First-principles data

According to DFT-r2SCAN, the (10-10) surface of LaNiZn [P-62m] (ending in half a plane of Zn over LaNiZn) has a workfunction of 3.20 eV.
According to DFT-r2SCAN, the (001) surface of Sc2RhCuGa4 [Amm2] (ending in Sc over 2 Ga and Rh) has a workfunction of 3.53 eV.
According to DFT-r2SCAN, the (0001) surface of HfFeGe [P-62m] (ending in Hf3Ge over Fe3Ge2) has a workfunction of 3.89 eV.
At the DFT-r2SCAN level, the (110) surface of SrPdSi [P213] (ending in Sr over SrPdSi) shows a workfunction of 2.53 eV.
According to DFT-r2SCAN, the (110) surface of Dy2MgGe2 [P4/mbm] (ending in half a plane of Mg over Dy) has a workfunction of 3.38 eV.
At the DFT-r2SCAN level, the (0001) face of trigonal Ir3Si2 (iridium silicide) [P-3m1, trigonal] (top layer Ir, then Si) shows a workfunction of 4.90 eV.
At the DFT-r2SCAN level, the (10-1) face of monoclinic BiIrO4 (bismuth iridium oxide) [P2_1/c, monoclinic] (top layer Bi, then IrO) shows a workfunction of 5.10 eV.
At the DFT-r2SCAN level, the hexagonal Dy-Cu-Pb compound DyCuPb (0001) surface [P6_3mc, hexagonal] (top layer a half-occupied layer of Dy, then Cu) shows a workfunction of 2.38 eV.
At the DFT-r2SCAN level, the orthorhombic Cu3Mn2O4S4Sr4 (011) surface [Ibam, orthorhombic] (top layer S, then Sr and Cu2O2) shows a workfunction of 3.49 eV.
At the DFT-r2SCAN level, the (01-1) face of triclinic Bi6RuO12 (bismuth ruthenium oxide) [P-1, triclinic] (top layer Bi, then O and O) shows a workfunction of 4.50 eV.
According to DFT-r2SCAN, the trigonal Hf-Ru-Ga compound HfRu3Ga2 (0001) surface [P-3m1, trigonal] (top layer Ru, then Ga) has a workfunction of 4.58 eV.
According to DFT-r2SCAN, the (111) surface of Co2ZnGe [Fm-3m] (ending in half a plane of Co over Ge) has a workfunction of 4.35 eV.